* near-interface V_O, amorphous HfO₂ on 1L WS₂, interface 2, depth 5.1 Å into a-HfO₂, 3 hafnium neighbors: r2SCAN+rVV10 (remark: one site in one model; one charge is only metastable; the defect moves or rebonds away from this site; not converged with the cell's size; a lower structure may be missing; the same calculation in HSE06 missed its lab check) energy separation from the monolayer WS₂ VBM up to the (+2/+1) transition level 4.73 eV, energy separation from the monolayer WS₂ VBM up to the (+2/0) transition level 3.40 eV